amorphous InGaZnO4 of low density (5.53 g/cm³), O atom (bonded to 1 Ga and 2 Zn; 3.65 Å from the defect) at interstitial H (charge +1; as a hydroxyl; nearest metals In at 2.5 Å, Zn at 2.6 Å, In at 2.6 Å, Zn at 2.7 Å and Ga at 2.9 Å) by LAK on r2SCAN geometries (remark: such values missed their lab check; a learned potential made the glass; includes a lasting rearrangement of the glass; the sign means little, as η is near 1) => quadrupole coupling C_Q of ¹⁷O -4.64 MHz